According to PBEsol ΔSCF on r²SCAN+rVV10 geometries, a surface Hf atom (bonded to 4 O and 2 H, and to Si of the adsorbate; 0.8 Å below the adsorbate-free surface's top heavy atom) beside intact adsorbed trisilylamine on bare (001) surface of monoclinic HfO₂ (adsorbed at a surface density of 0.95 × 10¹⁴ per cm²) (remark: its lab check passed, but had no case like this; the surface is metastable, as it has a lower form; at best metastable, as a reacted form is lower; a bond of the surface opens; less sure for a transition metal in a compound) has a ΔBE(Hf 4f7/2) vs. the substrate peak of -0.14 eV.